We ran r2SCAN+rVV10 on a slab model of the orthorhombic Pca21 HfO2 (111) surface (free-standing, 6 cation layers) (polar axis c, with 1 × (OH⁻ added on the positive face and H⁺ added on the negative face), doped with 2 N for O and 1 O vacancy per 45 Å² cell, dopants in the outermost cation layer at the polarization's negative face) (remark: not checked against measurements; includes a lasting rearrangement of the host) and found that its shortest distance from O vacancy to N is 2.96 Å, its distance between the two closest N atoms is 3.51 angstrom and its average bond vector change in regions remote from the dopants is 0.00 angstrom.